BiCuP$_2$Se$_6$ in R-3; r²SCAN and r²SCAN+rVV10; low-frequency dielectric constant: 15.0
CaZn3O4 in Cm; r²SCAN; low-frequency dielectric constant: 9.1
barium lanthanum sulfide (BaLa$_2$S$_4$) in I-42d; r²SCAN and r²SCAN+rVV10; low-frequency dielectric constant: 19.8
RbNdO2 in R-3m; r²SCAN; low-frequency dielectric constant: 16.9
LiDySe2 in R-3m; r²SCAN; low-frequency dielectric constant: 19.2
cesium holmium cadmium telluride (CsHoCdTe$_3$) in Cmcm; r²SCAN and r²SCAN+rVV10; low-frequency dielectric constant: 11.7
potassium praseodymium oxide (KPrO$_2$) in R-3m; r²SCAN; low-frequency dielectric constant: 16.4
Ag2MgZr2F14 in C2/m; r²SCAN and HSE06; low-frequency dielectric constant: 7.9
GeV$_3$O$_9$ in Cc; r²SCAN+U and HSE06; low-frequency dielectric constant: 10.7
2H-tungsten(IV) sulfide in P6$_3$/mmc; r²SCAN and r²SCAN+rVV10; low-frequency dielectric constant: 10.5
Ba5TeS4 in C2/m; r²SCAN and r²SCAN+rVV10; low-frequency dielectric constant: 13.1
barite-type caesium perchlorate; r²SCAN; low-frequency dielectric constant: 5.3
magnesium cobalt iron oxide (Mg$_{14}$CoFeO$_{16}$) in P4/mmm; r²SCAN+U and HSE06; low-frequency dielectric constant: 10.3
Bi$_2$InS$_4$Cl in C2/m; r²SCAN and r²SCAN+rVV10; low-frequency dielectric constant: 39.3
calcium disulfate in P-1; r²SCAN; low-frequency dielectric constant: 4.4
CaZnF4 in I41/a; r²SCAN; low-frequency dielectric constant: 12.3